compound & space group & case & method & nearest C–Co separation [angstrom] \\
\hline
Co & Fm-3m & Cu-C pair (Cu on Co's site and interstitial C), 108-site supercell, 3.04 Å apart, sharing 3 host neighbours, C beside 6 Co & r²SCAN & 1.86 \\